Computed values

When LaWN3 (R3c) (at 600 K) is calculated with DFT-r2SCAN, the median free path (heat carriers) is 5.3 nm, the median speed (heat carriers) is 3.1 km/s and the median lifetime (heat carriers) is 2.6 ps.
When Al5Sb3Se3 (Pmm2) is calculated with r2SCAN and r2SCAN+rVV10, the largest Pockels coefficient is 1.92 pm/V, the largest n3r is 39.7 pm/V and the largest n3r over the permittivity along the field is 3.99 pm/V.
When n-type carriers in Zn2MoO7Se (P2_1) is calculated with r2SCAN+SOC, the Seebeck coefficient at 300 K (doping 1e+18 per cm³) is -686 μV/K, the Seebeck coefficient at 300 K (doping 1e+19 per cm³) is -488 μV/K, the Seebeck coefficient at 300 K (doping 1e+20 per cm³) is -298 μV/K and the Seebeck coefficient at 300 K (doping 1e+21 per cm³) is -135 μV/K.
We ran DFT-r2SCAN on Mg2B24C (P-4n2) and found that its electron Frohlich coupling is 0.415, its electron polaron binding is 14 meV, its electron polaron mass is 0.44 m_e, its hole Frohlich coupling is 0.646, its hole polaron binding is 21 meV and its hole polaron mass is 1.0 m_e.